cubic CoAl (Pm3̄m, #221), free-standing (110) nanofilm (thickness 0.8 nm), 4 atomic layers, with 8.9 N atoms/nm² adsorbed in an ordered layer on the top face
functional: PBEsol
remark: the adsorbed layer is unstable against desorbing as molecules
height of N above the film's highest atom: 0.87 Å
shortest distance from adsorbed N to Co: 1.79 Å
shortest distance from adsorbed N to Al: 1.89 Å

hexagonal MoP (P6̄m2, #187), free-standing (101̄0) nanofilm (thickness 0.84 nm), 6 atomic layers, unlike faces with the top one P-terminated, with 9.7 N atoms/nm² adsorbed in an ordered layer on the top face
functional: r2SCAN
remark: the adsorbed layer is unstable against desorbing as molecules
height of N above the film's highest atom: 0.72 Å
shortest distance from adsorbed N to P: 1.75 Å

cubic Cu (Fm3̄m, #225), free-standing (100) nanofilm (thickness 0.72 nm), 4 atomic layers, with 7.8 N atoms/nm² adsorbed in an ordered layer on the top face
functional: r2SCAN
remark: the adsorbed layer is unstable against desorbing as molecules
height of N above the film's highest atom: 0.20 Å
shortest distance from adsorbed N to Cu: 1.80 Å

cubic NiAl (Pm3̄m, #221), free-standing (111) nanofilm (thickness 1.07 nm), 13 atomic layers, both faces Al-terminated, with 7.1 N atoms/nm² adsorbed in an ordered layer on the top face
functional: r2SCAN
height of N above the film's highest atom: 0.21 Å
shortest distance from adsorbed N to Ni: 1.90 Å
shortest distance from adsorbed N to Al: 2.01 Å

hexagonal Ru (P6₃/mmc, #194), free-standing (101̄0) nanofilm (thickness 0.7 nm), 6 atomic layers, both faces Ru-terminated and cut 0.78 Å above the next layer, with 8.7 N atoms/nm² adsorbed in an ordered layer on the top face
functional: r2SCAN
remark: magnetic here, unlike the bulk, perhaps spuriously
height of N above the film's highest atom: 0.86 Å
shortest distance from adsorbed N to Ru: 1.90 Å